{"formula": "ScHf2B6", "sg": "P-31m", "case": "neutral B vacancy, 27-atom cell, from the pure elements", "xc": "rMS-RPBEl", "remark": "doubtful: it includes the strain energy of another functional's geometry", "formation energy [eV]": 4.05}
{"formula": "CsCdCl₂Br", "sg": "P4/mmm, tetragonal", "case": "neutral Br vacancy (V_Br), vs. pure elements, 40 atoms/cell", "xc": "HSE06 hybrid DFT", "remark": "doubtful: it includes the strain energy of another functional's geometry", "formation energy [eV]": 2.55}
{"formula": "Cs₂Cu₂SSe", "sg": "Amm2, orthorhombic", "case": "neutral Cu antisite on the S site (Cu_S), vs. pure elements, 36 atoms/cell", "xc": "r2SCAN+rVV10", "formation energy [eV]": 5.14}
{"formula": "Ba₂SrAu₆ intermetallic", "sg": "P3̄1m, trigonal", "case": "neutral O interstitial (Oᵢ), vs. pure elements, 27 atoms/cell", "xc": "r2SCAN meta-GGA", "formation energy [eV]": -2.22}
{"formula": "Cd₂P₂O₇", "sg": "P1̄, triclinic", "case": "neutral Li interstitial (Liᵢ), vs. pure elements, 44 atoms/cell", "xc": "r2SCAN+D3(BJ)-ATM", "formation energy [eV]": -0.28}
{"formula": "CrMn5Fe2", "sg": "I4/mmm", "case": "neutral Cr vacancy, 32-atom cell, from the pure elements", "xc": "r2SCAN meta-GGA", "remark": "doubtful: the cell may not be fully relaxed", "formation energy [eV]": 1.90}
{"formula": "CaLa₂Bi₉ intermetallic", "sg": "P4/mmm, tetragonal", "case": "neutral native Bi interstitial (Biᵢ), vs. pure elements, 24 atoms/cell", "xc": "PET-OMAD-S (machine-learned potential)", "formation energy [eV]": 1.72}
{"formula": "tantalum niobium molybdenum silicide TaNb₂Mo₂Si₁₀", "sg": "Fmmm, orthorhombic", "case": "neutral Ta antisite on the Nb site (Ta_Nb), vs. pure elements, 45 atoms/cell", "xc": "PET-OMat-S (machine-learned potential)", "formation energy [eV]": 0.11}
{"formula": "Bi2Sb2S3", "sg": "R-3m", "case": "neutral S-on-Sb antisite, 28-atom cell, from the pure elements", "xc": "rVV10", "formation energy [eV]": -0.15}
{"formula": "Cs₂NaNbOF₅", "sg": "I4mm, tetragonal", "case": "neutral native Na interstitial (Naᵢ), vs. pure elements, 30 atoms/cell", "xc": "DFT-LDA", "remark": "doubtful: it includes the strain energy of another functional's geometry", "formation energy [eV]": 1.39}
{"formula": "Ta₂WMo intermetallic", "sg": "Fm3̄m, cubic", "case": "neutral W vacancy (V_W), vs. pure elements, 32 atoms/cell", "xc": "r2SCAN meta-GGA", "formation energy [eV]": 3.36}
{"formula": "yttrium copper silicide YCuSi", "sg": "P6̄m2, hexagonal", "case": "neutral Si vacancy (V_Si), vs. pure elements, 36 atoms/cell", "xc": "r2SCAN meta-GGA", "formation energy [eV]": 2.65}
{"formula": "yttrium scandium aluminum nitride YSc₄AlN₆", "sg": "Pm, monoclinic", "case": "neutral N vacancy (V_N) (next to 6 Sc), vs. pure elements, 24 atoms/cell", "xc": "rVV10", "remark": "doubtful: it includes the strain energy of another functional's geometry", "formation energy [eV]": 4.02}
{"formula": "zirconium titanium nitride ZrTiN₂", "sg": "P3̄m1, trigonal", "case": "neutral Ti antisite on the Zr site (Ti_Zr), vs. pure elements, 32 atoms/cell", "xc": "MACE-MPA-0 (machine-learned potential)", "formation energy [eV]": -0.08}
{"formula": "HfCoIn₅ intermetallic", "sg": "P4/mmm, tetragonal", "case": "neutral Hf antisite on the Co site (Hf_Co), vs. pure elements, 28 atoms/cell", "xc": "MACE-MPA-0 (machine-learned potential)", "formation energy [eV]": 1.37}
{"formula": "potassium strontium cadmium oxide K₂SrCd₂O₄", "sg": "C2/m, monoclinic", "case": "neutral Sr antisite on the Cd site (Sr_Cd), vs. pure elements, 27 atoms/cell", "xc": "HSE06 hybrid DFT", "formation energy [eV]": -2.26}